{"compound": "tetragonal BaSr", "space_group": "P4/mmm", "method": "PET-OMAD-S (machine-learned potential)", "mixing enthalpy (reference states: Sr and Ba, both in space group Fm-3m) [meV/atom]": 5.853}